Computed values

We ran RPBE at r²SCAN's lattice on O on As's site next to Si on Al's site in zinc-blende AlAs (space group F-43m) (charge +1, C3v symmetry) and found that its mean bond length d_O–Al from the defect O to its 3 nearest Al atoms (64-atom host supercell, 1×1×1 k-mesh) is 1.924 Å and its mean bond length d_Si–As from the defect Si to its 3 nearest As atoms (64-atom host supercell, 1×1×1 k-mesh) is 2.381 Å.